Computed values

formula, space group, method, single-crystal elastic constant C44 [GPa], VRH Poisson's ratio, isotropic aggregate VP [km/s], polycrystalline transverse sound velocity [km/s], elastic Debye temperature θD [K]
GeLi₂PbSe₄, I-42m, SevenNet-l3i5 (machine-learned potential), 12.69, 0.348, 2.761, 1.332, 152.8